SrCa11 (space group P4/mmm, #123), substitutional Ba on the Ca site (site 3 of 5), 1 in 22
functional: r2SCAN
energy of substitution: 0.22 eV

NbRh (space group P4/mmm, #123), substitutional Mo on the Rh site, 1 in 16
functional: PBEsol
remark: doubtful
energy of substitution: 1.70 eV

Sr3Au2Al7 (space group C2/m), Hg substituting for Al (7-fold site), 1 in 21
functional: PBEsol
energy of substitution: 0.00 eV

Pt2AgSe4 (space group I4_1/amd, #141), substitutional Ir on the Pt site, 1 in 8
functional: MS-PBEl
remark: doubtful: it includes the strain energy of another functional's geometry
energy of substitution: -0.20 eV

L12 TiAl3, substitutional Ir on the Al site, 1 in 24
functional: LDA
remark: doubtful: it includes the strain energy of another functional's geometry
energy of substitution: -2.13 eV

MgZr2Ir3 (space group P4/mmm, #123), substitutional Pt on the Ir site (next to 6 Ir, 4 Mg and 4 Zr), 1 in 12
functional: r2SCAN
energy of substitution: -0.29 eV

AgCuGa4 (space group P4/mmm, #123), substitutional Pb on the Ag site, 1 in 4
functional: HSE06
remark: doubtful: it includes the strain energy of another functional's geometry
energy of substitution: 0.61 eV

Sr2MgRhO6 (space group R-3), S substituting for O, 1 in 18
functional: OFR2
remark: not the ground state; doubtful: it includes the strain energy of another functional's geometry
energy of substitution: 2.30 eV